compound & symmetry & theory & result & expt. \\
\hline
rock salt ScAs & Fm-3m & PBE & Poisson's ratio from the Hill-averaged bulk and shear moduli 0.240; polycrystalline longitudinal elastic wave velocity vl 5.715 km/s; transverse elastic wave velocity in the polycrystal 3.341 km/s; θD from elastic constants 402.3 K & - \\
L12-ordered AgAu3 & - & PBEsol & Poisson's ratio from the Hill-averaged bulk and shear moduli 0.411; polycrystalline longitudinal elastic wave velocity vl 3.423 km/s; transverse elastic wave velocity in the polycrystal 1.330 km/s; θD from elastic constants 175.1 K & - \\
Ge-I & - & PBE+D3(BJ) & Poisson's ratio from the Hill-averaged bulk and shear moduli 0.196; hardness (Vickers, empirical estimate) 6.980 GPa; polycrystalline longitudinal elastic wave velocity vl 4.872 km/s; transverse elastic wave velocity in the polycrystal 2.997 km/s; θD from elastic constants 344.1 K & Poisson's ratio = 0.278 (close to -s12/s11, cube-axis value), microindentation hardness = 800 kgf/mm² (single crystal), longitudinal speed of sound = 5400 m/s, or 5.4 km/s, transverse speed of sound = 3.2 km/s (cubic), Debye temperature = 373 K (calorimetric) \\
sphalerite-type CdSe & - & optB88-vdW & Poisson's ratio from the Hill-averaged bulk and shear moduli 0.373; polycrystalline longitudinal elastic wave velocity vl 3.582 km/s; transverse elastic wave velocity in the polycrystal 1.613 km/s; θD from elastic constants 175.0 K & CdSe (P63mc): Poisson's ratio = 0.37, longitudinal speed of sound = 3.86 km/s (300 K), transverse speed of sound = 1.54 km/s (300 K), Debye temperature = 181.7 K (at 0 K) \\